First-principles data

Ti2Fe3Sb2 [No. 160], (11-20) slab, thickness t = 4.2 Å by MACE-MPA-0 (machine-learned potential) => surface energy σ 1.39 J/m2
BaAg2BSe4 [No. 121], (100) slab, thickness t = 10.2 Å by SevenNet-0 (machine-learned potential) => surface energy σ 0.23 J/m2
BaScSi [No. 129], (100) slab, thickness t = 4.8 Å by DFT-PBEsol => surface energy σ 0.82 J/m2
Sc3SiTe2 [No. 12], (010) slab, thickness t = 12.0 Å by DFT-r2SCAN => surface energy σ 1.42 J/m2